Si(100) slab with H surface coverage of 6.8 atoms per square nanometre, built from the bare p(2×2) surface with buckled dimers, A = 1.18 nm² per surface cell by r²SCAN+rVV10 -> mean atoms-in-molecules (AIM) charge by Bader partitioning for added H with Si coordination number 1 -0.67 e, mean H-Si bond distance for added H coordinated to 1 Si 1.493 angstrom
rearranged m-HfO2(001) slab with HBr adsorbed on the bare surface at an areal density of 2.8 nm⁻², A = 1.05 nm² per surface cell by r²SCAN+rVV10 -> mean atoms-in-molecules (AIM) charge by Bader partitioning for added H with O coordination number 1 0.62 e, mean H-O bond distance for added H coordinated to 1 O 0.979 angstrom
AlN(10-10), with one OH on each top Al and one H on each top N, after replacing 4.3 OH per nm² by Cl, A = 0.93 nm² per surface cell by r²SCAN+rVV10 (remark: the starting surface has a lower form) -> mean atoms-in-molecules (AIM) charge by Bader partitioning for added Cl with Al coordination number 1 -0.83 e, mean Cl-Al bond distance for added Cl coordinated to 1 Al 2.131 angstrom
initially bare a-Al2O3 with 7.2 HF adsorbed per nm², A = 1.11 nm² per surface cell by r²SCAN+rVV10 (remark: a rebuilt layer, which a real surface needn't reach; one patch of a glass that a learned potential made) -> mean atoms-in-molecules (AIM) charge by Bader partitioning for added H with O coordination number 1 0.63 e, mean H-O bond distance for added H coordinated to 1 O 0.972 angstrom